Simulation summary

HgWN2(0001) (P63/mmc)
functional: r2SCAN
surface energy γ: 0.22 J/m²

SiS (silicon(II) sulfide) (Pnma), (011)-oriented surface
functional: r²SCAN+D4
surface energy γ: 0.22 J/m²

ErMnAl(031) (Imma)
functional: r2SCAN
surface energy γ: 1.55 J/m²

RbIO2F2 (rubidium difluoroiodate) (Pca21), (110)-oriented surface
functional: r²SCAN+rVV10
surface energy γ: 0.35 J/m²

HfMoSi(101) (Pnma)
functional: r²SCAN+rVV10
surface energy γ: 2.78 J/m²

CoGa4(01-12) (R-3m), no spin
functional: r2SCAN
surface energy γ: 1.06 J/m²

BeSnP2(101) (I-42d)
functional: r²SCAN+rVV10
surface energy γ: 1.13 J/m²

HfTa3N4(110) (Pm-3m)
functional: r2SCAN
remark: perhaps lowered by a distortion
surface energy γ: 1.80 J/m²

ScFe3Si2(10-11) (P6/mmm)
functional: r2SCAN
surface energy γ: 2.30 J/m²

Hg4In5Te(10-17) (R-3m)
functional: r²SCAN+rVV10
surface energy γ: 0.50 J/m²

Co2Si3(10-10) (P63/mmc), no spin
functional: r2SCAN
surface energy γ: 1.79 J/m²

SrTe2(100) (I4/mcm)
functional: r2SCAN
surface energy γ: 0.44 J/m²

Ag2HgSiSe4 (Pmn21), (230) surface
functional: r2SCAN
surface energy γ: 0.22 J/m²

TaVC(201) (P2/m)
functional: r²SCAN+rVV10
surface energy γ: 3.01 J/m²

Aurivillius-phase BBN(105)
functional: r2SCAN
surface energy γ: 0.76 J/m²

HfVBr6(21-30) (P-31m)
functional: r²SCAN+U
surface energy γ: 0.03 J/m²

Gd3GaO(111) (Pm-3m)
functional: r2SCAN
surface energy γ: 1.09 J/m²

HfTi3N(211) (Pmn21)
functional: r2SCAN
surface energy γ: 2.22 J/m²

GeSiSe3 (C2/m), (100) surface
functional: r²SCAN+D4
surface energy γ: 0.24 J/m²

La3BiO6(100) (P21/c)
functional: r2SCAN
surface energy γ: 0.02 J/m²

cristobalite-type phosphoryl nitride(100) (I212121)
functional: r²SCAN+rVV10
remark: may be polar
surface energy γ: 2.12 J/m²

Ca4Rh3(11-1) (C2/c)
functional: r2SCAN
surface energy γ: 0.79 J/m²

Mg3Au2Zn(100) (Cmmm)
functional: r2SCAN
surface energy γ: 0.89 J/m²

Zr5Si3(112) (I4/mcm)
functional: r2SCAN
surface energy γ: 1.92 J/m²